Computed values

Formula; Symmetry; Case; Method; Remark; Result; experimental value
rock-salt strontium telluride; -; -; PBEsol+SOC; -; harmonic average of the effective mass of holes over crystal directions 0.291 m_0; -
GeO8Si3; C2; -; PBE+D3(BJ); -; harmonic average of the effective mass of holes over crystal directions 2.381 m_0; -
Al2Ba3O8Ti; Cm; -; PBEsol; doubtful; harmonic average of the effective mass of holes over crystal directions 2.983 m_0; -
potassium tantalate; Pm-3m; under biaxial strain of +1.6% in the (111) plane; PBE; doubtful; harmonic average of the effective mass of holes over crystal directions 1.494 m_0; -
CdSSe3Zn3; R3m; under uniaxial strain of +1% in the [1-100] direction; r²SCAN; -; "harmonic average of the effective mass of holes over crystal directions 0.332 m_0; total energy per atom referenced to zero strain 0.465 meV per atom; longitudinal stress in uniaxial tension (+) or compression (−) 0.709 GPa"; -
ZrS2; P-3m1; -1.5% biaxial strain in the (0001) plane; PBEsol; -; harmonic average of the effective mass of holes over crystal directions 0.565 m_0; -
CdO2Pb; -; ultrathin sheet, in-plane ε_xx = ε_yy = +2%; PBEsol; -; "harmonic average of the effective mass of holes over crystal directions 0.535 m_0; total energy per atom referenced to zero strain 6.193 meV per atom; average in-plane stress (tensile positive) 1.176 N/m"; -
MoS2Te2W; Cm; under biaxial strain of -0.75% in the (100) plane; LDA; -; "harmonic average of the effective mass of holes over crystal directions 1.924 m_0; total energy per atom referenced to zero strain 1.554 meV per atom; average in-plane normal stress (+ tensile, − compressive) -1.512 GPa"; -
Ge5Se2SnTe4; Cm; under uniaxial strain of +1% in the [001] direction; LDA; -; "harmonic average of the effective mass of holes over crystal directions 0.138 m_0; total energy per atom referenced to zero strain 0.872 meV per atom; longitudinal stress in uniaxial tension (+) or compression (−) 1.083 GPa"; -
KLaO2; R-3m; +3.6% biaxial strain in the (10-10) plane; PBEsol+D3(BJ); -; harmonic average of the effective mass of holes over crystal directions 1.641 m_0; -
In2Ga2P3As; Pm; -; PBE; -; harmonic average of the effective mass of holes over crystal directions 0.110 m_0; -
Cl3Ga4N3; -; ultrathin sheet, uniaxial strain of -2% parallel to the shortest primitive vector; LDA; -; "harmonic average of the effective mass of holes over crystal directions 2.042 m_0; total energy per atom referenced to zero strain 4.704 meV per atom; uniaxial stress (tension positive) -2.858 N/m"; -
germanium carbide; P3m1; -; GFN1-xTB (tight binding); -; harmonic average of the effective mass of holes over crystal directions 0.503 m_0; -
Ge2HfO8Zr; I-4; -; PBE; doubtful; harmonic average of the effective mass of holes over crystal directions 1.465 m_0; -
15R-ZnS; R3m; -3.6% uniaxial strain along [11-20]; PBEsol; -; "harmonic average of the effective mass of holes over crystal directions 0.416 m_0; total energy per atom referenced to zero strain 7.981 meV per atom; longitudinal stress in uniaxial tension (+) or compression (−) -3.584 GPa"; unstrained ZnS (wurtzite, P63mc): hole mass 0.6 m_e
cesium lead iodide; I4/mcm; under uniaxial strain of +3.6% in the [100] direction; PBE+D3; -; harmonic average of the effective mass of holes over crystal directions 0.200 m_0; -
Mg2S3SeZn2; P3m1; -; PBEsol; -; harmonic average of the effective mass of holes over crystal directions 0.595 m_0; -
wurtzite MgTe; P63mc; +1% biaxial strain in the (0001) plane; r²SCAN; -; "harmonic average of the effective mass of holes over crystal directions 0.452 m_0; total energy per atom referenced to zero strain 1.362 meV per atom; average in-plane normal stress (+ tensile, − compressive) 0.663 GPa"; -
sodium hexafluorogallate; Fm-3m; -; PBEsol; doubtful; harmonic average of the effective mass of holes over crystal directions 3.283 m_0; -
In4Se3S; P3m1; -; PBE+D3(BJ); -; "harmonic average of the effective mass of holes over crystal directions 0.152 m_0; isotropic shear modulus μ (Hill approximation) 14.42 GPa; Hill Young's modulus E_H 36.81 GPa; elastic stiffness c11 64.40 GPa; elastic stiffness c12 21.55 GPa"; -
Ba2TiSnO6; Pmm2; -; r²SCAN; doubtful; harmonic average of the effective mass of holes over crystal directions 1.159 m_0; -
La5LuO9; P3m1; -; PBEsol; doubtful; harmonic average of the effective mass of holes over crystal directions 4.615 m_0; -
ScAlN2; R-3m; +2% uniaxial strain along [11-20]; AM05; -; "harmonic average of the effective mass of holes over crystal directions 0.474 m_0; total energy per atom referenced to zero strain 4.685 meV per atom; longitudinal stress in uniaxial tension (+) or compression (−) 7.630 GPa"; -
Li6PAs; P-6m2; +1.5% biaxial strain in the (10-10) plane; SCAN; -; "harmonic average of the effective mass of holes over crystal directions 0.533 m_0; total energy per atom referenced to zero strain 2.032 meV per atom; average in-plane normal stress (+ tensile, − compressive) 1.415 GPa"; -